crystal & symmetry & case & method & remark & result \\
\hline
SrCu & R-3m & -1% uniaxial strain along [0001] & GGA-PBEsol & - & minimum optical phonon frequency ω_min at the Γ point (imaginary modes negative) 72.46 cm-1 \\
tetragonal Li2BeSnTe4 & #82 & - & MACE-MPA-0 (machine-learned potential) & - & minimum optical phonon frequency ω_min at the Γ point (imaginary modes negative) 55.06 cm-1 \\
orthorhombic In3AlNSb3 & #38 & - & PET-OMAD-S (machine-learned potential) & - & minimum optical phonon frequency ω_min at the Γ point (imaginary modes negative) 21.99 cm-1 \\
tetragonal ZrRh2Cu & #123 & - & HSE12s & - & minimum optical phonon frequency ω_min at the Γ point (imaginary modes negative) 140.0 cm-1 \\
BaRhPO6 & P312 & - & HSE06 hybrid DFT & - & minimum optical phonon frequency ω_min at the Γ point (imaginary modes negative) 92.27 cm-1 \\
rhombohedral Sb & #166 & sheared by +3.38% between the [1-100] and [0001] axes & PET-OMAD-S (machine-learned potential) & - & minimum optical phonon frequency ω_min at the Γ point (imaginary modes negative) 83.76 cm-1 \\
cubic NbNiSn & #216 & under an applied pressure of 1.5 GPa & HSE12s & - & minimum optical phonon frequency ω_min at the Γ point (imaginary modes negative) 204.9 cm-1 \\
1T-SiTe2 & - & +2% [11-20] uniaxial strain & DFT-LDA & - & minimum optical phonon frequency ω_min at the Γ point (imaginary modes negative) 82.95 cm-1 \\
rhombohedral InAl4N2P3 & #160 & biaxially strained by +1% in the (10-10) plane & GGA-PBEsol & - & minimum optical phonon frequency ω_min at the Γ point (imaginary modes negative) 57.22 cm-1 \\
Ba2Ag2SnAs & P-6m2 & - & MACE-MPA-0 (machine-learned potential) & - & minimum optical phonon frequency ω_min at the Γ point (imaginary modes negative) 50.61 cm-1 \\
rhombohedral YCd2SbO6 & #146 & - & GGA-PBEsol & - & minimum optical phonon frequency ω_min at the Γ point (imaginary modes negative) 86.54 cm-1; relative permittivity εr (electronic contribution, averaged over directions) 4.667; static refractive index n(0) averaged over directions 2.160; Δn (ne − no) -0.057 \\
monoclinic Ca2InSbO6 & #12 & - & MACE-MPA-0 (machine-learned potential) & - & minimum optical phonon frequency ω_min at the Γ point (imaginary modes negative) 47.92 cm-1 \\
tetragonal NiAg2Si & #139 & - & GGA-PBEsol & - & minimum optical phonon frequency ω_min at the Γ point (imaginary modes negative) -33.24 cm-1 \\
rhombohedral Rb2K2BeAsP & #160 & - & GGA-PBEsol & - & minimum optical phonon frequency ω_min at the Γ point (imaginary modes negative) 38.28 cm-1 \\
trigonal TiCr2SiC4 & #156 & - & SevenNet-0 (machine-learned potential) & doubtful: it relaxed to a cell whose proportions differ from the given one's by over 8% & minimum optical phonon frequency ω_min at the Γ point (imaginary modes negative) 61.55 cm-1 \\
h-BN & P63/mmc & +1.5% shear strain between [11-20] and [1-100] & r2SCAN+rVV10 & - & minimum optical phonon frequency ω_min at the Γ point (imaginary modes negative) 51.57 cm-1 \\